Computed values

antipolar o-Hf0.5Zr0.5O2 (001) film (Pbca, freestanding, 6 cation layers thick), indexed with a = 10.0 Å, b = 5.2 Å, c = 5.1 Å, alternating Hf/Zr layers, coverage of 5 H2O per 53 Å² surface cell on each side / r²SCAN+rVV10 (remark: this method missed its lab check; the bare film is only metastable) / adsorption energy per H2O relative to the bare film (negative if favorable) -1.645 eV
SiH3(NMe2) adsorbed on Si(111), with one F on each top Si atom, associative (non-dissociative) adsorption at 0.87 nm⁻² / r²SCAN+rVV10 (remark: an idealized termination) / shortest non-bonded adsorbate Si to surface F distance 2.93 Å / largest change in d(Si–H) from the free to the adsorbed molecule 0.030 Å / largest change in d(Si–N) from the free to the adsorbed molecule -0.015 Å
MoC in P-6m2, Ni migration by the interstitial mechanism / PBEsol on r²SCAN geometries (remark: not checked against measurements) / migration energy in the (001) plane 2.49 eV / upper bound on the migration barrier for three-dimensional diffusion 4.69 eV / solution energy at the highest saddle point, relative to bulk Ni 7.44 eV
interstitial H near the interface of amorphous La2O3 on amorphous SiO2, 4.0 Å into the amorphous La2O3 from interface 1, bonded to 1 O at charge +2, bonded to 2 La at charge -1 / HSE (remark: one site in one model; a metastable level; the H stays a proton, with its electrons on the stack's own atoms; a charge may be bound only by the small cell; its depth differs with its charge; this method missed its lab check) / 0/-1 CTL referenced to the VBM of amorphous La2O3 2.34 eV / thermodynamic transition level (0/-1), energy below the conduction band minimum of amorphous La2O3 2.39 eV / 0/-1 CTL referenced to the VBM of amorphous SiO2 4.46 eV / thermodynamic transition level (0/-1), energy below the conduction band minimum of amorphous SiO2 3.01 eV
Li_i in amorphous Ta39Al14N47, starting positions at the largest voids, after relaxation, mean over sites / PBEsol on r²SCAN geometries (remark: the same calculation in r2SCAN missed its lab check; a learned potential made the glass; other atoms move most in some hops; single hops understate the barrier to diffusion) / min E_m (single hop) 1.39 eV / solution energy at the saddle point of the lowest-barrier hop, relative to bulk Li 0.96 eV
hydrolysis of the Si-H bond of SiH(GeH3)(OH)-H (SiGe cluster model) in water, associative route in pure H₂O, 3 explicit waters in addition to the reactants / PBE0-D3(BJ)/SMD//B3LYP-D4 (remark: this method missed its lab check) / activation free energy at 25 °C (largest rise from the reactants or any earlier minimum) 93.8 kJ/mol / log10 k (Eyring, per bond, k in s⁻¹, 25 °C, pure water) -3.6
VN in P-6m2, #187, Fe diffusing by the vacancy mechanism, substitutional on the V site, paired with a V vacancy, chemical potentials limited by the elemental phases or spontaneous vacancy formation, competing compounds neglected / RPBE on r²SCAN geometries (remark: the same calculation in r2SCAN missed its lab check; diffusion in real samples may be far faster) / activation energy of diffusion with equilibrium vacancies, V-rich 6.16 eV / activation energy of diffusion with equilibrium vacancies, N-rich 4.22 eV
amorphous indium-zinc oxide (1:1 In:Zn), In atom (bonded to 5 O; 2.90 Å from the defect) at interstitial H (charge -1; as a hydroxyl; nearest metals In at 2.6 Å, Zn at 2.6 Å, In at 2.6 Å, In at 2.9 Å and Zn at 2.9 Å) / LAK on r²SCAN geometries (remark: such values missed their lab check, which had only other elements; a learned potential made the glass; metals trap two of the electrons, and in HSE06 such forms are almost never as stable as charge +1; includes a lasting rearrangement of the glass) / QCC C_Q for In-115 364 MHz
clean GaN(10-10) surface, O atom (bonded to 2 O) of intact adsorbed O3, at a coverage of 1.01/nm² / r²SCAN on r²SCAN+rVV10 geometries (remark: at best metastable, as a reacted form is lower) / net Bader charge of the oxygen atom in the ground state -0.08 e
OH-terminated α-cristobalite SiO2(101) with 4.9 OH nm⁻² as single silanols, reaction O-AlMe(OiPr)* + H2O → O-AlMe(OH)* + iPrOH (co-reactant's ligand exchange; following O-H* + AlMe2(OiPr) → O-AlMe(OiPr)* + CH4; the grafted Al is bonded to one O and one OH of the surface), computational cell spanning 1.63 nm^2 / transition-state theory on RPBE//r²SCAN+rVV10 (remark: r2SCAN+rVV10 missed its lab check on barriers; the products lie above the transition state) / log_10 k(100 °C) for barrier crossing by the adsorbed reactant (k in s⁻¹) 9.4 / log_10 k(200 °C) for barrier crossing by the adsorbed reactant (k in s⁻¹) 9.9 / log_10 k(300 °C) for barrier crossing by the adsorbed reactant (k in s⁻¹) 10.2 / log_10 k(400 °C) for barrier crossing by the adsorbed reactant (k in s⁻¹) 10.4
hydroxyl-terminated monoclinic HfO2(-111) with 2.3 terminal and 2.3 bridged OH per nm², band of the rock of CH3 bonded to S (2 modes per cell) at the reacting site after the step OH* + MeSO3H → O3SMe* + H2O, slab model with a cell area of 1.3 nm² / r²SCAN+rVV10 (remark: such values missed their lab check in r2SCAN+rVV10; the product may have lower forms) / lowest harmonic normal-mode frequency within the band 980 cm-1 / upper end of the band's harmonic frequency range 985 cm-1
amorphous indium-zinc oxide (1:3 In:Zn), O atom (neighbours Zn at 1.86 Å (which has 3 O), Zn at 1.95 Å (4 O), Zn at 2.02 Å (4 O), Zn at 2.12 Å (5 O); 2.69 Å from the defect) at an O vacancy (charge +2; the missing O was bonded to 1 In and 3 Zn; nearest metals Zn at 2.2 Å, Zn at 2.4 Å, Zn at 2.4 Å, In at 2.6 Å and Zn at 3.1 Å) / r²SCAN with half a core hole (remark: such values missed their lab check; a learned potential made the glass) / O K-edge XANES onset shift (same atom, with defect minus without) -0.07 eV / ΔE_centroid (O K-edge XAS, relative to the same atom without the defect) 0.52 eV